Computed values

[HSE06 ΔSCF on r2SCAN+rVV10 geometries] hydroxyl-covered hexagonal La2O3(0001) bearing 10.0 OH groups per square nanometer, C atom (in C12H29N3Ta; bonded to N and 3 C) of the adsorbed product of the step O-H* + Ta(NtBu)(NEt2)3 → O-Ta(NtBu)(NEt2)2* + HNEt2, coverage 0.83 per nm² (remark: not checked against measurements; one of several forms of this termination; the surface is metastable, as it has a lower form; the product may have lower forms; a little less sure, as it converged slowly): core-level C 1s binding-energy shift (relative to C bonded to N and 3 C in gaseous Ta(NtBu)(NEt2)3) = -1.40 eV
[r2SCAN] Zn-decorated (11-21)[1-100] symmetric tilt grain boundary in hcp Ru, substituting for Ru, 2.39 solute atoms per nm²: nearest-neighbor Zn-Ru distance (shortest) = 2.52 Å, Bader charge of the Zn solute = 0.32 e, dilation normal to the GB plane relative to the clean GB = -0.01 Å